Calculated properties

At the DFT (r2SCAN) level, MgRb2SiO4 (Cmc21, #36) (temperature: 300) shows a lattice thermal conductivity along the most conductive direction at room temperature (BTE, r2SCAN) of 1.92 W m-1 K-1, a mean κ_lat at room temperature with no phonon–isotope scattering (r2SCAN phonon BTE) of 1.40 W m-1 K-1, a four-phonon scattering rate of heat-carrying phonons normalized to their total rate at room temperature (Boltzmann equation, r2SCAN functional) of 19 % and a cutoff MFP giving half of the total lattice thermal conductivity at room temperature by the BTE with the r2SCAN meta-GGA of 3.4 nm.
At the r²SCAN+rVV10 level, Ba2Cu2ZrS5 (barium copper zirconium sulfide) (C2/m, #12) shows a magnetic moment of 0.00 μB per atom.
At the r²SCAN+rVV10 level, ScBaSiP3 (Cmcm, #63) shows a magnetic moment of 0.00 μB per atom.
At the linear response in PBEsol level, Hf2AuSb3 (hafnium gold antimonide) (P-4m2, #115) shows an electron-phonon coupling constant λ of 0.52.
According to r²SCAN+rVV10, Mn2PbAs2 (manganese lead arsenide) (P-3m1, #164) has a mean atomic volume of 22.4 Å³/atom.
At the hybrid DFT (HSE06) level, rhombohedral CsGeBr3 (R3m, #160) shows a calculated minimum vertical gap between the valence and conduction bands of 1.53 eV.
At the DFT (r2SCAN) level, Ga2Te3 (gallium telluride) (Cc, #9) shows a formation enthalpy of -0.40 eV per atom. As measured, Ga2Te3 (α, F-43m) has a formation enthalpy of -239 kJ/mol, or -0.495 eV/atom.
According to DFT (r2SCAN), LiCa2Ga intermetallic (Fm-3m, #225) has a line resistivity at 8 nm linewidth and 300 K (square cross-section, r2SCAN) of 107.2 μΩ cm.